Computed values

crystal & symmetry & theory & result \\
\hline
CuCrTiS4 & P2, no. 3 & r²SCAN & minimum copper–sulfur bond distance d_min 2.34 angstrom; minimum titanium–sulfur bond distance d_min 2.38 angstrom; minimum chromium–sulfur bond distance d_min 2.40 angstrom \\
La4NiZn & F-43m, no. 216 & r²SCAN & minimum lanthanum–nickel bond distance d_min 2.89 angstrom; minimum Zn–Zn interatomic distance 2.91 angstrom; minimum lanthanum–zinc bond distance d_min 3.48 angstrom \\
Sr4In3 & R-3 & r²SCAN & minimum strontium–indium bond distance d_min 3.33 angstrom; minimum Sr–Sr interatomic distance 3.54 angstrom \\
LiMgPtSb & F-43m, no. 216 & r²SCAN & minimum lithium–magnesium bond distance d_min 2.81 angstrom; minimum lithium–antimony bond distance d_min 2.81 angstrom; minimum magnesium–platinum bond distance d_min 2.81 angstrom \\
Mg2InOsO6 & R3, no. 146 & r²SCAN & minimum osmium–oxygen bond distance d_min 1.96 angstrom; minimum magnesium–oxygen bond distance d_min 2.01 angstrom; minimum indium–oxygen bond distance d_min 2.10 angstrom \\
Pt5Bi2 & C2/c, no. 15 & r²SCAN & minimum Pt–Pt interatomic distance 2.69 angstrom; minimum platinum–bismuth bond distance d_min 2.73 angstrom \\
AgMnZrS4 & Imma & r²SCAN & minimum manganese–sulfur bond distance d_min 2.40 angstrom; minimum silver–sulfur bond distance d_min 2.48 angstrom; minimum zirconium–sulfur bond distance d_min 2.54 angstrom \\
Fe3V5O16 & P2 & r2SCAN+U & minimum vanadium–oxygen bond distance d_min 1.74 angstrom; minimum iron–oxygen bond distance d_min 1.93 angstrom \\